r²SCAN+rVV10 run on a shorted capacitor of wurtzite Al0.67Sc0.33N (0001) between Pt(111) electrodes, 8 cation planes thick, ordered alloy with zigzag chains of the rarer cation, fcc Pt strained to fit the film, single domain, with 1/3 F added for each outermost cation at its top interface, polarized away from the top interface, at the interface that the polarization points away from (remark: not checked against measurements; an interface reacted) finished: interfacial separation (outermost film cations to first electrode plane) = 3.04 Å, electrode rumpling (first atomic layer) = 0.30 Å, Q_Bader/A of the electrode's nearer half = 1.77 e/nm², mean QTAIM charge of the outermost F atoms in the film = -0.94 e, mean QTAIM charge of the outermost N atoms in the film = -1.63 e, furthest extent of the film's fluorine beyond its last cation layer towards the electrode = 0.11 Å
r²SCAN+rVV10 run on a shorted capacitor of polar (Pca21) Hf0.5Zr0.5O2 (001) between N-ended TiN(111) electrodes, 8 cation planes thick, ordered alloy, rock-salt TiN strained to fit the film, abrupt single-domain model, polarization counted from cubic fluorite, with 1/2 O removed for each outermost cation at its top interface, polarized toward the top interface, at the interface that the polarization points away from (remark: not checked against measurements; an electrode reconstructed) finished: interfacial separation (outermost film cations to first electrode plane) = 3.62 Å, electrode rumpling (first atomic layer) = 0.23 Å, Q_Bader/A of the electrode's nearer half = 2.32 e/nm², mean QTAIM charge of the outermost O atoms in the film = -1.29 e, furthest extent of the film's oxygen beyond its last cation layer towards the electrode = 1.33 Å